Calculated properties

[r2SCAN ΔSCF on r2SCAN+rVV10 geometries] clean, distorted cubic TaN(100) surface, Xe atom (bonded to Ta of the surface) of reacted XeF2 (split into Xe (on Ta) and 2 × F (on Ta)), areal coverage of 0.65 per square nanometer (remark: not checked against measurements; the thin slab distorts; the surface is metastable, as it has a lower form; the slab is probably too thin, so it may be 0.4 eV off; other products may be lower): core-level Xe 3d5/2 binding-energy shift (relative to Xe bonded to 2 F in gaseous XeF2, after adding the adsorbate-free surface's work function) = -4.90 eV, initial-state part of the Xe 3d5/2 shift (relative to Xe bonded to 2 F in gaseous XeF2, after adding the adsorbate-free surface's work function) = -2.84 eV, final-state (screening) part of the Xe 3d5/2 shift (relative to Xe bonded to 2 F in gaseous XeF2, after adding the adsorbate-free surface's work function) = -2.06 eV
[r2SCAN] Al3Ti (I4/mmm), Co diffusion by exchange with a vacancy, substitutional on the Al site, paired with V_Al (remark: not checked against measurements; the host rearranges differently round the pair and the lone vacancy): solute-vacancy binding energy (positive if they attract) = 0.25 eV